First-principles data

r2SCAN+U predicts that monoclinic LaCo$_{2}$AlO$_{5}$ (lanthanum cobalt aluminum oxide) (space group P2$_{1}$/c, #14) (remark: the magnetic order is undecided) has a maximum local magnetic moment of 2.62 μ_B, a magnetic polarization J of 0.00 T and an E(lowest non-FM order) − E(FM) of -21 meV per magnetic atom.
r2SCAN gives a (100)-oriented monoclinic La-Ni compound La$_{5}$Ni$_{2}$ surface (space group C2/c, #15) (spin-unpolarized) an E$_{vac}$ − E$_{F}$ of 2.6 eV.
HSE06 fit to orders gives BaFe2O4 (space group P6322) (transition: Néel) a T_N^MF (HSE06, energy mapping) of 1372 K, a Curie–Weiss temperature Θ$_{CW}$ from a spin-model fit to HSE06 energies of magnetic orders of -1414 K, a width of the magnon spectrum from mapping HSE06 energies of magnetic orders onto a spin model of 141 meV and a magnon velocity from HSE06 energy mapping of 45.3 km s⁻¹.
r2SCAN gives orthorhombic CrB$_{2}$ (chromium boride) (space group Cmmm, #65) (remark: the magnetic order is undecided) a total magnetic moment per atom of 0.7 Bohr magnetons per atom.
r2SCAN+U predicts that triclinic CaMnO(SeO$_{3}$) (space group P-1, #2) has a calculated energy band gap of 1.4 eV.
r2SCAN+rVV10 gives orthorhombic La-Ni-Pd-Cu compound LaNiPdCu (space group Pmma, #51) a V/N of 17 Å^3/atom.
PBEsol gives tetragonal SrCoSi (strontium cobalt silicide) (space group P4/nmm, #129) a calculated energy band gap of 0.0 eV.
r2SCAN gives cubic Fe-V-Al compound Fe$_{2}$VAl (space group Fm-3m, #225) a formation energy per atom of -0.3 eV/atom.